First-principles data

At the r²SCAN level, magnetite (triiron tetraoxide) (Fd-3m, No. 227) ((001) biaxial strain, ε = +1.6%) shows a DOS near E$_F$ (about ±0.4 eV) of 0.442 states/eV per atom and a highest spin moment of any atom of 3.803 μB. Experiment gives unstrained Fe3O4 (Fd-3m) an ordered moment of 3.82 μB (for Fe, A site, polarized neutron diffraction).
At the r²SCAN level, PbSiGe2 (P3m1) (-0.8% biaxial strain in the (0001) plane) shows a DOS near E$_F$ (about ±0.4 eV) of 0.157 states/eV per atom.
According to LDA, MnPt2Ni9 (P-3m1) has a DOS near E$_F$ (about ±0.4 eV) of 1.416 states/eV per atom, a spin polarisation of the electronic states near the Fermi level of -27.13 % and a highest spin moment of any atom of 3.136 μB.
At the rev-vdW-DF2 level, monoclinic Ni$_3$Sb$_2$PCl (C2, No. 5) (-3% strain along the [001] axis, no transverse cell relaxation) shows a DOS near E$_F$ (about ±0.4 eV) of 0.508 states/eV per atom.
At the GGA-PBE level, MgFeCr4O8 (Imm2) (remark: doubtful) shows a DOS near E$_F$ (about ±0.4 eV) of 0.212 states/eV per atom and a spin polarisation of the electronic states near the Fermi level of -99.18 %.
At the GGA-PBE level, monoclinic WRuS$_4$ (P2$_1$/c, No. 14) (at p = 5 GPa) shows a DOS near E$_F$ (about ±0.4 eV) of 0.622 states/eV per atom.
According to rev-vdW-DF2, WMoTa2S8 (P3m1) (at 2 GPa) has a DOS near E$_F$ (about ±0.4 eV) of 0.316 states/eV per atom.
According to GGA-PBEsol, cubic AgInCr$_4$Se$_8$ (F-43m, No. 216) ((111) biaxial strain, ε = -1.5%) has a DOS near E$_F$ (about ±0.4 eV) of 0.125 states/eV per atom, a spin polarisation of the electronic states near the Fermi level of 47.55 %, a highest spin moment of any atom of 2.769 μB, a ΔE vs. the undeformed cell of 3.824 meV atom⁻¹ and an average in-plane stress (tensile positive) of -1.876 GPa.
According to GGA-PBEsol, Sn2Ge3Si7 (Cm) has a DOS near E$_F$ (about ±0.4 eV) of 0.186 states/eV per atom.
At the GGA-PBE level, Cu2FeSnSe4 (Fmm2) (-2.4% biaxial strain in the (100) plane) shows a DOS near E$_F$ (about ±0.4 eV) of 0.413 states/eV per atom, a highest spin moment of any atom of 3.077 μB, a ΔE vs. the undeformed cell of 8.340 meV atom⁻¹ and an average in-plane stress (tensile positive) of -2.353 GPa.
According to GGA-PBEsol, trigonal dichromium tritelluride (Cr$_2$Te$_3$) (P-31c, No. 163) ((0001) biaxial strain, ε = +2%) (remark: doubtful: the average over energy may be far from the value at the Fermi level itself, and can even change the other way) has a DOS near E$_F$ (about ±0.4 eV) of 0.405 states/eV per atom.
According to LAK, monoclinic Hf$_2$TiTaO$_8$ (P2/m, No. 10) has a DOS near E$_F$ (about ±0.4 eV) of 0.257 states/eV per atom, a spin polarisation of the electronic states near the Fermi level of 65.76 % and a highest spin moment of any atom of 0.522 μB.
At the GGA-PBE level, WVSe4 (P21/c) (spins ferromagnetic) shows a DOS near E$_F$ (about ±0.4 eV) of 0.606 states/eV per atom, a spin polarisation of the electronic states near the Fermi level of 8.44 % and a highest spin moment of any atom of 2.041 μB.
At the GGA-PBEsol level, monoclinic WTi$_3$O$_8$ (Cm, No. 8) ((001) biaxial strain, ε = -2.4%) (remark: doubtful: the cell's symmetry or starting geometry may have kept it from a lower structure) shows a DOS near E$_F$ (about ±0.4 eV) of 0.318 states/eV per atom, a ΔE vs. the undeformed cell of 29.51 meV atom⁻¹ and an average in-plane stress (tensile positive) of 0.507 GPa.
At the r²SCAN level, orthorhombic YBa$_2$Cu$_3$O$_7$ (Pmmm, No. 47) ((001) biaxial strain, ε = +1%) shows a DOS near E$_F$ (about ±0.4 eV) of 0.263 states/eV per atom, a ΔE vs. the undeformed cell of 2.566 meV atom⁻¹ and an average in-plane stress (tensile positive) of 3.071 GPa.
At the r²SCAN level, TiRuO4 (P21/c) shows a DOS near E$_F$ (about ±0.4 eV) of 0.344 states/eV per atom, a spin polarisation of the electronic states near the Fermi level of -77.41 % and a highest spin moment of any atom of 1.127 μB.